{"formula": "Ti4TaV3C4", "sg": "R3m, No. 160", "xc": "AM05", "DOS within ~0.4 eV of EF [states/eV per atom]": 0.834}
{"formula": "ordered Cs0.5Rb0.5HPo", "sg": "Amm2, No. 38", "xc": "PBEsol", "DOS within ~0.4 eV of EF [states/eV per atom]": 0.438, "energy of mixing ΔE_mix (reference states: RbHPo and CsHPo, both in space group Amm2) [meV atom⁻¹]": 3.972}
{"formula": "Mg2Y2AgAu3", "sg": "I4mm, No. 107", "xc": "HSE06", "DOS within ~0.4 eV of EF [states/eV per atom]": 0.432, "max. Γ phonon freq. (computed cell) [cm-1]": 224.1, "energy of mixing ΔE_mix (reference states: MgYAu2 and MgYAg2, both in space group P4/mmm) [meV atom⁻¹]": -6.768}
{"formula": "MgMoRh2", "sg": "Cmmm", "xc": "PBEsol", "DOS within ~0.4 eV of EF [states/eV per atom]": 0.657, "max. Γ phonon freq. (computed cell) [cm-1]": 332.7}
{"formula": "ScPt2Ag", "sg": "P4/mmm, No. 123", "xc": "r²SCAN", "DOS within ~0.4 eV of EF [states/eV per atom]": 0.181}
{"formula": "VW3Se7Te", "sg": "P3m1", "xc": "rVV10", "DOS within ~0.4 eV of EF [states/eV per atom]": 0.228, "electron spin polarization in an energy window around EF [%]": -21.05, "GH [GPa]": 30.55, "Young's modulus E in the Hill approximation [GPa]": 75.72, "elastic constant C11 [GPa]": 158.0, "elastic constant C12 [GPa]": 36.96}
{"formula": "MgMn6Se5Te2", "sg": "R3m, No. 160", "case": "cell parameters taken from MgZn6Se5Te2", "xc": "PBEsol", "DOS within ~0.4 eV of EF [states/eV per atom]": 0.548, "electron spin polarization in an energy window around EF [%]": -37.17, "largest on-site spin moment [Bohr magnetons]": 4.221}
{"formula": "BaCaIrAgN", "sg": "Imma, No. 74", "xc": "r2SCAN-L", "DOS within ~0.4 eV of EF [states/eV per atom]": 0.388, "energy of mixing ΔE_mix (reference states: Ba2IrAgN and Ca2IrAgN, both in space group P4/mmm) [meV atom⁻¹]": 62.85}
{"formula": "ordered NbSe1.75S0.25", "sg": "R3m, No. 160", "xc": "rVV10", "DOS within ~0.4 eV of EF [states/eV per atom]": 0.730, "GH [GPa]": 19.23, "Young's modulus E in the Hill approximation [GPa]": 50.60, "elastic constant C11 [GPa]": 120.4, "elastic constant C12 [GPa]": 58.99, "elastic constant C13 [GPa]": 14.51}
{"formula": "LiCu2BiS4", "sg": "I-42m", "xc": "TM", "DOS within ~0.4 eV of EF [states/eV per atom]": 0.534}
{"formula": "Al2Ga2N2PAs", "sg": "Fmm2", "xc": "r2SCAN+SOC", "DOS within ~0.4 eV of EF [states/eV per atom]": 0.109, "energy of mixing ΔE_mix (reference states: Ga4N2PAs and Al4N2PAs, both in space group I-42m) [meV atom⁻¹]": -6.317}
{"formula": "Pd4AuIn", "sg": "P-1, No. 2", "xc": "PBEsol", "DOS within ~0.4 eV of EF [states/eV per atom]": 0.622}